DFT results

tetragonal MgIn2SiN4 (P42/nnm) was studied in DFT-r2SCAN, where its volumetric mass density equals 5.32 g cm⁻³, its energy above the convex hull of competing phases equals 306 meV atom⁻¹ and its cohesion energy equals 4.22 eV/atom.

Within DFT-r2SCAN, tetragonal beryllium silicate (Be2SiO4) (I-42d) is found to have a volumetric mass density of 3.22 g cm⁻³, an energy above the convex hull of competing phases of 75 meV atom⁻¹ and a cohesion energy of 6.31 eV/atom. In the lab, Be2SiO4 (phenacite, R-3) shows a density of 2.96 g/cm³ (298 K, X-ray diffraction).